Computed values

Calculations on GdSbTe3 (space group R3m) with r2SCAN+rVV10 yield a density of 6.52 g/cm³, an energy above competing phases of 36 meV/atom and a cohesive energy of 3.77 eV/atom.

With r2SCAN meta-GGA, we obtain for MgSeO₃ (space group Pnma) a shear modulus of 62 GPa and a Young's modulus of 152 GPa.